DFT results

## Pb4IF7 [Cmcm]
r²SCAN shifted to the HSE06 gap results
E_onset (direct absorption, α = 1/μm): 4.29 eV
calculated absorption onset relative to the band gap: 0.37 eV
E_onset (direct absorption, α = 10/μm): 4.53 eV
direct absorption coefficient at 589 nm: 0.00 per μm
theoretical maximum power conversion efficiency of a 0.5 μm thick solar cell from direct absorption: 0.0 %

## HfZr3Bi2As2 [P3m1]
r2SCAN results
remark: metallic, and in good metals electrons carry most of the heat
K/G: 1.81
longitudinal acoustic velocity: 4.51 km/s
shear sound velocity: 2.54 km/s
average sound speed v_avg: 2.83 km/s
ΘD: 297 K
κL,min: 0.66 W/(m·K)

## K3U4O12 [R-3m]
r²SCAN+U results
E_hull: 23 meV per atom
density: 6.72 g/cm3

## SrAgF5 [C2/c]
r²SCAN shifted to the HSE06 gap results
zero-frequency electronic refractive index: 1.97
ε∞: 3.88
optical constant n at 589 nm: 3.08
Δn (long-wavelength limit): 0.725
birefringence (λ = 589 nm): 2.798
E_onset (direct absorption, α = 1/μm): 2.02 eV

## CaNiSi2O6 clinopyroxene
r²SCAN+U results
distance between the nearest silicon and oxygen atoms: 1.59 Å
distance between the nearest nickel and oxygen atoms: 2.06 Å
distance between the nearest calcium and oxygen atoms: 2.33 Å

## InAl2As3 [Cc]
r²SCAN+rVV10 results
mean Bader atomic volume of indium: 22.5 Å³
mean Bader atomic volume of aluminum: 7.4 Å³
mean Bader atomic volume of arsenic: 36.2 Å³

## KTlReF6 [P-31c]
r2SCAN results
E_hull: 38 meV per atom
cohesive energy Ec: 4.22 eV/atom
density: 5.33 g/cm3
ΔEf with SOC: -2.442 eV/atom

## HfZr2 [P6/mmm]
r2SCAN results
atomic volume: 22.6 Å³ per atom

## BaMg5Cu2 [Immm]
r2SCAN results
wavelength of the dip in R(λ): 400 nm
reflectance at the dip minimum: 60 %

## PbAu2Cl8 [I422]
r²SCAN+rVV10 results
electron occupation of the 6s subshell per lead atom: 2.0
occupied Pb 6s band centre relative to the VBM: -5.97 eV
electron occupation of the 6p subshell per lead atom: 1.2
electron occupation of the 5d subshell per gold atom: 9.0
occupied Au 5d band centre relative to the VBM: -3.67 eV
electron occupation of the 3p subshell per chlorine atom: 5.4

## Y2ZnSi3 [Imm2]
r2SCAN results
remark: metallic, and in good metals electrons carry most of the heat
K/G: 1.47
longitudinal acoustic velocity: 6.19 km/s
shear sound velocity: 3.70 km/s
average sound speed v_avg: 4.09 km/s
ΘD: 456 K
κL,min: 1.1 W/(m·K)

## Pb2Sb2O7 [Ima2]
r²SCAN+SOC results
SOC-induced valence-band spin splitting: 0.00 meV
spin splitting ΔCB: 34 meV

## Ca5MgGa4 [P4/mmm]
r2SCAN results
width of the hyperbolic region: 0.00 eV
interband ε2 averaged over 800–2500 nm: 26

## SrMnOS [Pnma]
r2SCAN results
modulus of the manganese nuclear quadrupole coupling e²Qq/h: 55.5 MHz
highest pure quadrupole resonance frequency of manganese: 16.2 MHz
electric field gradient Vzz at O: 3.07 ×10²¹ V/m²
electric field gradient asymmetry η at the oxygen nucleus: 0.57
modulus of the oxygen nuclear quadrupole coupling e²Qq/h: 1.90 MHz
highest pure quadrupole resonance frequency of oxygen: 0.541 MHz

## BaInNbO5 [C2/c]
r2SCAN results
electron density-of-states effective mass: 0.62 m_e
Nc at room temperature: 1.2e+19 per cm³
spacing of the two lowest CBs: 0.41 eV
hole eff. mass: 3.7 m_e
m*_DOS,h: 6.0 m_e
hole effective density of states (Nv) at room temperature: 3.7e+20 per cm³

## RbPtPb [C2/m]
r2SCAN results
Pt 5d projected DOS at the Fermi level (states/eV per Pt atom): 0.22
Pb 6s projected DOS at the Fermi level (states/eV per Pb atom): 0.026
Pb 6p projected DOS at the Fermi level (states/eV per Pb atom): 0.49